Calculated properties

- 4H-SiC [P63mc], B on C's site next to Sc on Si's site, 4H polytype, charge -1, spin 1/2, on the hexagonal site of C and the quasi-cubic site of Si, about Cs symmetry, nucleus: C with 4 Si at 1.86 to 1.90 Å, 2.82 Å from the atom with the most spin, mean of 2 alike: r2SCAN on HSE06 geometries Voronoi atomic spin population ρ 0.043 electrons
- orthorhombic HfO₂ (hafnium oxide) [Pca2₁], vacancy–silicon complex (V_O–Si_Hf), charge +1, spin 1/2, on the O site with 4 Hf at a mean 2.18 Å, about C1 symmetry, nucleus: Hf with 6 O at 2.02 to 2.26 Å, with the most spin: PBEsol on HSE06 geometries (remark: the electron may be partly the host's own) Voronoi atomic spin population ρ 0.284 electrons